First-principles data

monoclinic HfO2 (space group P21/c), F on O's site next to Ti on Hf's site, charge -1, spin 1, on the O site with 3 Hf at a mean 2.08 Å, about C1 symmetry, nucleus: O with 3 Hf at 2.09 to 2.21 Å and 1 Ti at 2.24 Å, 2.24 Å from the atom with the most spin / DFT-HSE06 / principal component of A(¹⁷O) with the smallest absolute value: -1.34 MHz / principal component of A(¹⁷O) with the second-largest magnitude: 1.71 MHz / largest-magnitude principal value of the ¹⁷O hyperfine tensor: 3.17 MHz / core contribution to the ¹⁷O Fermi contact term: 0.53 MHz
a-SiO₂ surface, OH coverage 4.1 nm⁻², etch step (*O)2SiF2 + HF(g) + NH3(g) → (*O)SiF3 + *OH + NH3(g) (HF breaking the Si-O back bond, with NH3 as the proton's relay; once the site has reacted with 1 HF), Si site with initial d(Si–F) = 1.57, 1.57 Å and d(Si–O) = 1.61, 1.61 Å, 1.45 nm² supercell / rev-vdW-DF2//r2SCAN+rVV10 (remark: r2SCAN+rVV10 missed its lab check on barriers; one patch of a glass that a learned potential made; one site of one small amorphous model; the surface is metastable, as it has a lower form) / activation energy from the adsorbed state: 0.76 eV / transition state energy with respect to the separated reactants: -0.84 eV / Ea,reverse relative to an intermediate: 0.26 eV